Crystal; System; Functional; Remark; ΔE_ads relative to the clean surface (positive = weaker adsorption) [eV]
adsorbed CH3CH2O on the ruthenium (0001) surface already bearing 1.9 methylcyclopentadienyl groups per square nanometer; periodic surface cell of 1.59 square nanometres; RPBE//rev-vdW-DF2; "the same calculation in rev-vdW-DF2 missed its lab check on clean surfaces; the clean surface's cell may differ in width"; 0.24
I atom on Rh(111) precovered with 2.5 N,N′-dimethylacetamidinate (Me-amd) groups per nm²; 1.57 nm² cell, Me-amd: N,N'-dimethylacetamidinate; RPBE//rev-vdW-DF2; "the same calculation in rev-vdW-DF2 missed its lab check on clean surfaces; the clean surface's cell may differ in width"; 0.19